| compound | symmetry | system | functional | remark | result | experiment |
|---|---|---|---|---|---|---|
| Te | No. 76 | - | HSE06+D3(BJ) | - | calculated band gap 0.3 eV | Te (trigonal): band gap = 0.33 eV (thermal gap) |
| AlAg2 | No. 139 | - | PET-OMAD-S (machine-learned potential) | without LO-TO splitting | highest zone-center phonon 214 cm-1 | - |
| Hf5CN4 | I4/m | at 6 GPa | DFT-HSE06 | - | volume 12 Å³/atom | - |
| MoP4 | No. 12 | - | HISS | - | calculated band gap 0.0 eV | - |